Computed values

rev-vdW-DF2 predicts that a bilayer of WSiGeN4 (N-Ge-N-W-N-Si-N from the bottom) on MoSi2N4 in AbBcBbA AbBcBbA stacking (sites labeled bottom to top, uppercase for anions and lowercase for cations, strained to the same lattice parameter) (remark: not checked against measurements) has an energy relative to AbBcBbA BcCaCcB stacking of 59.27 meV per unit cell, an interlayer distance between facing atomic planes of 3.436 angstrom and an electrostatic potential of the top vacuum region relative to the bottom one of 539.4 mV.